First-principles data

crystal	space group	case	method	remark	result
TaN	P-6m2, hexagonal	Ag impurity, rich limits set by the pure elements or spontaneous vacancies, ignoring other compounds	r2SCAN	this method missed its lab check; may not be converged with the cell's size; this route is in doubt	equilibrium activation energy for diffusion by the N vacancy mechanism, relative to its most stable site (Ta-rich limit) 10.23 eV; equilibrium Ea for N-vacancy-assisted diffusion from the ground-state site, N-rich 18.19 eV
ZrN	Fm-3m	dissolved Sn, rich limits set by the pure elements or spontaneous vacancies, ignoring other compounds	RPBE on r2SCAN geometries	the same calculation in r2SCAN missed its lab check	equilibrium activation energy for diffusion by the N vacancy mechanism, relative to its most stable site (Zr-rich limit) 3.68 eV; equilibrium Ea for N-vacancy-assisted diffusion from the ground-state site, N-rich 9.59 eV
NbN	P-6m2, hexagonal	Al impurity, rich limits set by the pure elements or spontaneous vacancies, ignoring other compounds	PBEsol on r2SCAN geometries	the same calculation in r2SCAN missed its lab check; this route is in doubt	equilibrium activation energy for diffusion by the N vacancy mechanism, relative to its most stable site (Nb-rich limit) 8.31 eV; equilibrium Ea for N-vacancy-assisted diffusion from the ground-state site, N-rich 16.29 eV